First-principles data

r2SCAN run on Li6VBr2Cl6 [Fm-3m] finished: net magnetic moment = 0.20 μB/atom
PBE run on Fe3NiSi2 [Amm2] finished: net magnetic moment = 0.83 μB/atom
PBEsol run on CoPtAl2 [P21] finished: net magnetic moment = 0.14 μB/atom
r2SCAN run on CoNiCu [Imm2], (0 1 0) slab, 3.6 Å film finished: net magnetic moment = 0.91 μB/atom
PBE run on Co2Si [Pnma], (010) surface, 3.7 Å film finished: net magnetic moment = 0.79 μB/atom
PBE run on FeNiB2 [Amm2], (0 1 0) slab, 8.7 Å film finished: net magnetic moment = 0.33 μB/atom
HSE06 run on MnPtS4 [P2/m] finished: net magnetic moment = 0.50 μB/atom
PBEsol run on orthorhombic CrVO4, (1 1 0) slab, 13.8 Å film finished: net magnetic moment = 0.50 μB/atom
revPBE run on TiMn2B6 [R-3m] finished: net magnetic moment = 0.50 μB/atom
vdW-DF-cx run on CdCl2-type CoCl2, two-dimensional crystal, 4 layers finished: net magnetic moment = 1.00 μB/atom
r2SCAN run on Mn2AlSb [P21] finished: net magnetic moment = 1.33 μB/atom
LDA run on L21 MnRh2Sn, (1 1 0) slab, 6.6 Å film finished: net magnetic moment = 1.08 μB/atom
PBE run on InVSe4 [P2/m] finished: net magnetic moment = 0.09 μB/atom
revPBE run on CuCdSn2O6 [R3] finished: net magnetic moment = 0.10 μB/atom
r2SCAN run on BaSrMn2O6 [P-6m2] (remark: not the ground state) finished: net magnetic moment = 0.60 μB/atom
WC run on Ni, film, in (0001) orientation,, about 8 Å thick, with Cu for the outermost Ni finished: net magnetic moment = 0.27 μB/atom
LDA run on LiFe6Ge4 [R-3m], (0001) surface, 19.1 Å film finished: net magnetic moment = 0.85 μB/atom
PBEsol run on CoCu [R-3m], (11-20) slab, 7.4 Å film finished: net magnetic moment = 0.82 μB/atom
BLYP run on NbFeZn2 [P4/mmm] finished: net magnetic moment = 0.59 μB/atom
PBEsol run on NiCu [P4/nmm], (1 1 0) slab, 5.3 Å film (remark: doubtful) finished: net magnetic moment = 0.26 μB/atom
rVV10 run on 1T-FeI2, two-dimensional crystal, 3 layers finished: net magnetic moment = 1.33 μB/atom
PBE run on LiMnAs [P4/nmm], (1 0 0) slab, 7.6 Å film (remark: not the ground state) finished: net magnetic moment = 0.80 μB/atom
HSEsol run on wolframite NiWO4 (remark: not the ground state) finished: net magnetic moment = 0.33 μB/atom
r2SCAN run on CoPd [P-6m2], (11-20) surface, 8.0 Å film finished: net magnetic moment = 1.20 μB/atom